{"compound": "amorphous SiO2 surface bearing 4.1 OH groups per nm²", "system": "H2O adsorbed on a full inhibitor layer of octylphosphonic acid (bound by OctPO3H2 + OH* → PC8H18O3* + H2O; 4.1 per nm²), 10 Pa gas pressure, 1.45 nm² cell", "method": "transition-state theory on ωB97M-V//r2SCAN+rVV10", "remark": "r2SCAN+rVV10 missed its lab check on layers' densities and losses; one patch of a glass that a learned potential made; the reference surface relaxed to a lower form; the slab has a lower form", "log10 of the equilibrium fractional coverage by the intact molecule, ignoring reactions (250 °C)": -5.2}
{"compound": "clean TiN(100)", "system": "Mo(CO)6 adsorbed on a full inhibitor layer of butyltrihydroxysilane (bound by Si(nBu)(OH)3 → SiC4H11O3* + ½ H2; 5.6 per nm²), less one molecule per cell,, 10 Pa gas pressure, 1.78 nm² cell", "method": "transition-state theory on optB88-vdW//r2SCAN+rVV10", "remark": "not checked against measurements; its electronic state is in doubt; with estimated vibrations", "log10 of the equilibrium fractional coverage by the intact molecule, ignoring reactions (250 °C)": -5.6}
{"compound": "bare ruthenium(0001)", "system": "tetrakis(dimethylamido)hafnium adsorbed on a full inhibitor layer of benzenethiol (bound by PhSH → C6H5S* + ½ H2; 1.9 per nm²), less one molecule per cell,, 10 Pa gas pressure, 1.57 nm² cell", "method": "transition-state theory on optB88-vdW//r2SCAN+rVV10", "remark": "not checked against measurements; the inhibitors move aside, over an unknown barrier; with estimated vibrations", "log10 of the equilibrium fractional coverage by the intact molecule, ignoring reactions (250 °C)": 0.0}
{"compound": "bare tungsten(110)", "system": "MoCl5 adsorbed on a full inhibitor layer of acetone (bound by acetone → C3H5O* + ½ H2; 4.7 per nm²), less one molecule per cell,, 10 Pa gas pressure, 1.48 nm² cell", "method": "transition-state theory on rev-vdW-DF2//r2SCAN+rVV10", "remark": "not checked against measurements; the inhibitors move aside, over an unknown barrier; with estimated vibrations", "log10 of the equilibrium fractional coverage by the intact molecule, ignoring reactions (400 °C)": 0.0}
{"compound": "wurtzite CoO(0001) with 5.7 bridging OH per nm² (a model of native cobalt oxide)", "system": "tetrakis(dimethylamido)hafnium adsorbed on a full inhibitor layer of bis(dimethylamino)dimethylsilane (bound by SiMe2(NMe2)2 + H* → SiC4H12N* + C2H7N; 2.8 per nm²), less one molecule per cell,, 10 Pa gas pressure, 1.40 nm² cell", "method": "transition-state theory on optB88-vdW//r2SCAN+rVV10", "remark": "not checked against measurements; this method nearly closes the oxide's gap; with estimated vibrations", "log10 of the equilibrium fractional coverage by the intact molecule, ignoring reactions (250 °C)": -5.8}
{"compound": "bare Cu(111)", "system": "(1,3-cyclohexadiene)(methylcyclopentadienyl)iridium adsorbed on a full inhibitor layer of aniline (bound by aniline → C6H6N* + ½ H2; 5.4 per nm²), less one molecule per cell,, 1.48 nm² cell, gas at 10 Pa", "method": "transition-state theory on r2SCAN+rVV10", "remark": "not checked against measurements; with estimated vibrations", "log10 of the equilibrium fractional coverage by the intact molecule, ignoring reactions (250 °C)": -9.2}
{"compound": "amorphous HfO2 surface bearing 6.7 OH groups per nm²", "system": "H2O adsorbed on a full inhibitor layer of pivalic acid (bound by tBuCOOH + OH* → C5H9O2* + H2O; 3.3 per nm²), 10 Pa gas pressure, 1.19 nm² cell", "method": "transition-state theory on rev-vdW-DF2//r2SCAN+rVV10", "remark": "r2SCAN+rVV10 missed its lab check on layers' densities and losses; includes a rearrangement of the surface; one patch of a glass that a learned potential made", "log10 of the equilibrium fractional coverage by the intact molecule, ignoring reactions (250 °C)": -5.1}
{"compound": "bare Mo(110)", "system": "MoCl5 adsorbed on a full inhibitor layer of iodoethane (bound by EtI → C2H5* + I*; 2.6 per nm²), 1.54 nm² cell, gas at 10 Pa", "method": "transition-state theory on rev-vdW-DF2//r2SCAN+rVV10", "remark": "not checked against measurements; the inhibitors move aside, over an unknown barrier; with estimated vibrations", "log10 of the equilibrium fractional coverage by the intact molecule, ignoring reactions (400 °C)": 0.0}